DFT results

| formula | space group | method | ΔE$_{f}$ [eV per atom] |
|---|---|---|---|
| YCuO2 | I41/amd | r2SCAN+U | -2.59 |